Compound & Symmetry & Case & Functional & Remark & E$_{form}$ [eV atom⁻¹] \\
\hline
monoclinic Zr$_{2}$SSe$_{2}$Te & Cm & - & PBE+D3(BJ) & - & -1.31 \\
tetragonal Al$_{2}$SbAs & P$\bar{4}$m2 & - & PBEsol & - & -0.24 \\
rhombohedral Mn$_{2}$Co$_{4}$GaPb & R$\bar{3}$m & - & r2SCAN & doubtful: it includes the strain energy of another functional's geometry & 0.00 \\
trigonal Pb$_{3}$C$_{2}$Ge & P3m1 & - & TPSS & doubtful: it includes the strain energy of another functional's geometry & 1.16 \\
monoclinic GaAlAs$_{2}$ & Cm & - & revPBE+D3 & doubtful: it includes the strain energy of another functional's geometry & -0.44 \\
rhombohedral TaCoGe$_{2}$Si$_{2}$ & R3m & - & PBE & - & -0.13 \\
RuCoNi2Si8 & Cm & - & AM05 & doubtful: it includes the strain energy of another functional's geometry & -0.50 \\
tetragonal HfVO$_{4}$ & I$\bar{4}$m2 & I$\bar{4}$m2 before relaxation & PBEsol & - & -2.96 \\